{"formula": "tetragonal Pd9SbSi2", "sg": "P4/mmm, #123", "xc": "r2SCAN meta-GGA", "interband ε2 at 0.5 eV": 30, "interband ε2 at 0.75 eV": 24, "interband ε2 at 1 eV": 26, "interband ε2 at 1.25 eV": 41, "interband ε2 at 1.5 eV": 52, "interband ε2 at 2 eV": 35}